First-principles data

Ga7AlAs8 (F-43m), interstitial O, an ordered alloy, in the growth that favours it most, with chemical potentials relative to the elements of -4.68 eV for O by r2SCAN with HSE06 band edges (remark: a lower state may be missing; not checked against measurements) → formation energy in the 0 charge state with the Fermi level at the valence band maximum 3.11 eV, formation energy in the -2 charge state with the Fermi level at the valence band maximum 5.66 eV, defect formation enthalpy with the Fermi energy at midgap 3.11 eV
solid Cu₂O (Pn-3m), etch reaction 1/2 Cu2O(s) + HCl(g) + 2 CO(g) → CuCl(CO)2(g) + 0.5 H2O(g) by RPBE//r2SCAN+rVV10 (remark: only r2SCAN+rVV10 has a lab check's verdict) → net reaction energy per atom removed -1.25 eV
amorphous oxide with a metal composition of In:Ga:Zn = 5:1:3, O atom (bonded to 3 In and 1 Zn at 2.00 to 2.42 Å), quenched structure 6, no defects by LAK on r2SCAN geometries (remark: such values missed their lab check; a learned potential made the glass) → ¹⁷O quadrupolar coupling constant C_Q 2.53 MHz
reaction IrCp(CO)2* → Ir(cyclo[CCHCHCHCH])(CO)2* + H* on Ir(211) precovered with 5.5 H per nm², surface cell area 1.82 nm² by rev-vdW-DF2 (remark: this method missed its lab check on clean surfaces' barriers; an adsorbate's ring lies on the surface, and has nearly left its metal) → activation energy from the adsorbed reactant 0.76 eV
bare Ru(0001), band of the antisymmetric deformation of CH3 bonded to N (mixed with the umbrella of CH3 bonded to N; the higher in wavenumber of 2 such; 2 modes per cell) at the reacting site before the step NMe2* → MeN=CH2* + H* (earlier: NMe2 is adsorbed alone), 1.0 nm² cell by PBEsol (remark: such values missed their lab check in r2SCAN+rVV10) → harmonic band position averaged over modes with intensities as weights 1430 1/cm
monoclinic HfO₂ (P2₁/c), complex formed by substitutional S on the O site and substitutional Sn on the Hf site, ground-state configuration in each charge state by HSE06 (remark: its two charges lie on unlike sites or axes; not checked against measurements) → transition level (-2/0) above E_v 4.59 eV, shift per unit pressure of the (0/-2) defect level measured from the valence band edge, E_T − E_V 30 meV/GPa, pressure coefficient of the (0/-2) transition level relative to the conduction band, as depth below the CBM -29 meV/GPa
Sn(NMe2)4 adsorbed on bare θ-TaN(0001), ending in Ta, coverage 1.12 per nm², intact by r2SCAN+rVV10 (remark: the surface is metastable, as it has a lower form; at best metastable, as a reacted form is lower in r2SCAN+rVV10) → surface distortion energy 0.04 eV, energy cost of distorting the adsorbate from its free geometry to its adsorbed geometry 0.29 eV, adsorbate-surface interaction energy E_int at the adsorbed geometry -1.57 eV, nonlocal dispersion component of E_ads -0.87 eV
gas-phase N₂H₄ activation by RuCl₂(CO)₂ through oxidative addition to yield Ru(NH₂)₂Cl₂(CO)₂ by ωB97X-D3(BJ) → ΔS_rxn at 298 K and 1 bar -172.0 J/(mol K), vibrational zero-point term in Δ_rH 1.3 kJ mol⁻¹
cubic Y₂O₃, complex formed by substitutional F on the O site and an Y monovacancy, charge -1, spin 1/2, on the Y site with 6 O at a mean 2.28 Å, about C1 symmetry, nucleus: Y with 6 O at 2.23 to 2.32 Å, 2.3 Å from the atom with the most spin by DD-PBE0 on HSE06 geometries (remark: this charge is never the stable one; the isotropic part lacks core polarization) → A_iso(⁸⁹Y) 6.57 MHz, anisotropic ⁸⁹Y hyperfine parameter b (A∥ = a + 2b) -0.44 MHz
rhombohedral Bi2Te3 (R-3m), I on Te's site, on the 3a site with 6 Bi neighbours at a mean 3.27 Å, with the pure elements as reservoirs by r2SCAN+rVV10 with HSE06 band edges (remark: not checked against measurements) → defect formation enthalpy with the Fermi energy at midgap -0.18 eV, energetically most favorable charge state, Fermi level halfway between VBM and CBM 1 e
bilayer of H-WSeTe (Se-W-Te from the bottom) sliding from AbA BcB to AbA CaC stacking, anion positions in capital letters, lowest atomic plane first by LDA (remark: not checked against measurements) → peak interlayer shear stress (out of AbA BcB stacking) 685 MPa
Mo (Im3̄m), ordered alloy with Al on 1 of 16 Mo sites, neutral Mo₁₅Al supercell, space group Pm-3m, uniaxial tension along [100], transverse stresses relaxed by r2SCAN → σ_true at 1% tensile strain 3.52 GPa, σ_true at 2.5% tensile strain 8.42 GPa, σ_true at 5% tensile strain 15.5 GPa, σ_true at 7.5% tensile strain 21.1 GPa, σ_true at 10% tensile strain 25.2 GPa, σ_true at 12.5% tensile strain 27.1 GPa